Computed values

When a 2D sheet of HfPtSe2Te2 (-1.5% equibiaxial in-plane strain) is calculated with LDA (remark: doubtful), the work function is 4.84 eV.

When TiO2 (Fd-3m) is calculated with PBE, the mean electronic relative permittivity is 3.172, the long-wavelength refractive index (mean over directions) is 1.781 and the birefringence (extraordinary less ordinary index) is 0.000. Experimentally, TiO2 (phase not stated) has a refractive index of 2.71 (average index). Experimentally, TiO2 (rutile, P42/mnm) has an electronic permittivity of 7 and a size of the birefringence of 0.287 (mean value).

We ran PET-OMat-S (machine-learned potential) on FeCoMnNi (Pmmm) and found that its formation energy is 0.03 eV per atom.

We ran PET-OMat-S (machine-learned potential) on WVO4 (I-4m2) and found that its shear modulus (Hill average) is 52.64 GPa, its Young's modulus (Hill average) is 142.8 GPa, its elastic constant C11 is 321.4 GPa, its elastic constant C12 is 160.2 GPa, its elastic constant C13 is 98.83 GPa and its elastic constant C33 is 200.2 GPa.

We ran PET-OMat-S (machine-learned potential) on Hg6SSe5 (P3m1) and found that its shear modulus (Hill average) is 14.86 GPa, its Young's modulus (Hill average) is 39.82 GPa, its elastic constant C11 is 62.28 GPa, its elastic constant C12 is 34.24 GPa, its elastic constant C13 is 27.55 GPa and its elastic constant C33 is 70.33 GPa.

We ran PBE+D3(BJ) on Sb3AsSe3 (R3m) and found that its volume is 28.6 Å³ per atom.

When Ca2FeNbO6 (Amm2) is calculated with PBE, the net magnetic moment is 0.35 μB per atom.

When K2La2Si3O10 (I4/mmm) is calculated with PBEsol, the formation energy is -2.80 eV per atom.

We ran PBE on MnP-type PdSi (Pnma) (biaxial ε∥ = +1.5%, (001) plane) and found that its density of states within about 0.2 eV of the Fermi level is 0.246 states/eV per atom, its energy relative to the unstrained cell is 4.329 meV/atom and its mean in-plane stress, positive in tension is 2.976 GPa.

When L11 PtCu (R-3m) is calculated with PET-OMat-S (machine-learned potential), the volume is 13.9 Å³ per atom.

When Li9P2N (R-3m) (biaxial ε∥ = +1.5%, (10-10) plane) is calculated with HSE06@PBE, the calculated smallest direct gap is 2.120 eV.

When MoCrTe6 (Fm-3m) is calculated with PET-OMat-S (machine-learned potential), the elastic constant C11 is 65.59 GPa, the elastic constant C12 is 21.33 GPa and the elastic constant C44 is -25.94 GPa.

We ran LDA on Y2Ni3PCl (R3m) and found that its density of states within about 0.2 eV of the Fermi level is 0.513 states/eV per atom.

We ran PBE on ZrCuSi2 (P4/nmm) (biaxial ε∥ = -2%, (001) plane) (remark: without LO-TO splitting) and found that its highest zone-center phonon frequency is 362 cm⁻¹.

We ran PBE on ordered Si0.5Ge0.5 (R3) (remark: doubtful) and found that its shear modulus (Hill average) is 51.73 GPa, its Young's modulus (Hill average) is 123.6 GPa, its elastic constant C11 is 147.7 GPa, its elastic constant C12 is 36.76 GPa, its elastic constant C13 is 31.62 GPa and its elastic constant C33 is 115.7 GPa.

When MgZn5O6 (R3) is calculated with HSE06@PBE, the calculated band gap is 2.86 eV.

When CoCu2Ni (Cm) (on the lattice of CoPt2Ni) is calculated with PBEsol, the net magnetic moment is 0.57 μB per atom.

When AlB7N8 (Cmm2) (-1% uniaxial deformation along [100]) is calculated with PBE+D3(BJ), the calculated band gap is 4.02 eV.

When Tb4NiGa6Ge6 (Im-3m) is calculated with PBE, the formation energy is -0.47 eV per atom.

We ran HSEsol on a 2D sheet of InSbSeTe2 (+1% equibiaxial in-plane strain) (remark: doubtful) and found that its electron affinity is 4.90 eV.

When NiAg (P63/mmc) is calculated with MACE-MPA-0 (machine-learned potential), the bulk modulus is 119 GPa.

When spinel MgLu2S4 (initially I41/amd) is calculated with PBE+D3 (remark: doubtful: it includes the strain energy of another functional's geometry), the formation energy is -2.01 eV per atom.

We ran PBE on SnWO5 (I4mm) (pressure: 1.5 GPa) and found that its lattice constant a is 5.317 Å, its lattice constant c is 9.251 Å, its density is 4.858 g/cm³, its mean distance to the nearest neighbour is 1.860 Å, its shortest distance from O to its first shell of neighbours is 1.790 Å and its longest distance from O to its first shell of neighbours is 2.009 Å.

When Ca4PSbO (I4mm) is calculated with PBEsol, the density is 3.365 g/cm³, the mean distance to the nearest neighbour is 2.565 Å, the lattice constant a is 4.523 Å, the lattice constant c is 15.87 Å and the mean distance from the P site to its 9 nearest neighbours is 3.100 Å.

We ran MACE-MPA-0 (machine-learned potential) on YBCO (YBa2Cu3O7) (+3% uniaxial strain along [100]) and found that its energy relative to the unstrained cell is 5.498 meV/atom and its uniaxial stress, positive in tension is 4.237 GPa.

When SrBaRhO4 (I4mm) (biaxial ε∥ = -2.4%, (001) plane) is calculated with PBE (remark: doubtful), the net magnetic moment is 0.11 μB per atom.

We ran PET-OMat-S (machine-learned potential) on ZnGePAs (R3m) and found that its bulk modulus is 59 GPa.

We ran TASK on ordered MgSn0.5Si0.5N2 (I-4) and found that its calculated band gap is 3.54 eV.

When PtPdNi2Si4 (Pm) is calculated with LDA, the density of states within about 0.2 eV of the Fermi level is 0.317 states/eV per atom.

We ran mBJ on PbMgS2 (P3m1) and found that its hole mass (harmonic mean over directions) is 0.783 m_e.

We ran optB88-vdW on ordered Ga0.5Al1.5S3 (R-3) and found that its calculated smallest direct gap is 1.372 eV.

When BaCu (Pm-3m) is calculated with MACE-MPA-0 (machine-learned potential), the formation energy is 0.06 eV per atom.